Simulation summary

Sc₂GeTe₄ [C2/m] by derived from r²SCAN and from the RPA on the volume (on r²SCAN's orbitals) -> relative contraction on going to the RPA 2.2 %